HfTi2Ru3Al6 (Imm2) by r2SCAN => unit-cell parameter a 4.360 angstrom, b 13.08 angstrom, c 6.214 angstrom, calculated density 6.931 g cm⁻³, average nearest-neighbor distance 2.638 angstrom
lutetium monoxide (P63/mmc), on the lattice of ScO by LAK (remark: doubtful) => average vF 4.085 10⁵ m/s
MoWS6 (P4/n) by DD-r2SCANH => theoretical lowest direct bandgap 2.019 eV
Cs2BiOF5 (I4mm) by evGW0@r2SCAN => theoretical energy band gap 5.61 eV
Ru2PtIn (I4/mmm) by LDA => formation energy per atom 0.11 eV atom⁻¹
AgTaWMo (Pmmm) by HSE06 => lowest zone-center optical phonon frequency (negative if imaginary) 57.43 cm-1
LiLaTe2 (R-3m) by optB88-vdW => volume per atom 31.6 A^3/atom
spinel titanium(IV) sulfide, +6.75% shear strain between [110] and [001] by LDA (remark: without LO-TO splitting) => highest phonon wavenumber at q = 0 (without LO–TO splitting) 403 cm-1
BeO (P42/mnm), +4.5% biaxial strain in the (110) plane by HSE06 => theoretical lowest direct bandgap 8.252 eV; vs expt.: unstrained BeO (P63mc): band gap = 10.6 eV
Ti3MoW2Ge2Si (Amm2) by HSE06 => K0 200 GPa
Al4BAs3Sb2 (Cm), on the lattice of Ga4BAs3Sb2 by PET-OMat-S (machine-learned potential) => lowest zone-center optical phonon frequency (negative if imaginary) 68.77 cm-1
Hf3MoCN3 (Amm2) by LDA (remark: doubtful: it includes the strain energy of another functional's geometry) => formation energy per atom -1.56 eV atom⁻¹
Mg2CdZnO4 (Pmmm) by SG4 => hole eff. mass (directional harmonic avg.) 0.829 mₑ
GaAlNP (P3m1), -2.25% uniaxial strain along [11-20] by SevenNet-l3i5 (machine-learned potential) => lowest zone-center optical phonon frequency (negative if imaginary) 60.67 cm-1
CsSc2F7 (Cmmm) by PBEsol => electron effective mass 2.41 mₑ
CaPtP (P63/mmc) by PET-OMat-S (machine-learned potential) (remark: without LO-TO splitting) => highest phonon wavenumber at q = 0 (without LO–TO splitting) 330 cm-1